{"compound": "Cu3Au6Ga2", "space_group": "P-1", "method": "DFT (r2SCAN)", "Cu–Ga nearest-neighbor distance [Å]": 2.57, "Au–Ga nearest-neighbor distance [Å]": 2.61}
{"compound": "CuWO4", "space_group": "P-1", "method": "r2SCAN+U", "W–O nearest-neighbor distance [Å]": 1.74, "Cu–O nearest-neighbor distance [Å]": 1.92}
{"compound": "CaCuPu2O8", "space_group": "Cmmm", "method": "DFT (r2SCAN)", "Pu–O nearest-neighbor distance [Å]": 1.89, "Cu–O nearest-neighbor distance [Å]": 2.00, "Ca–O nearest-neighbor distance [Å]": 2.18}
{"compound": "Ti4NSe5", "space_group": "C2/m", "method": "DFT (r2SCAN)", "Ti–N nearest-neighbor distance [Å]": 2.06, "Ti–Se nearest-neighbor distance [Å]": 2.49}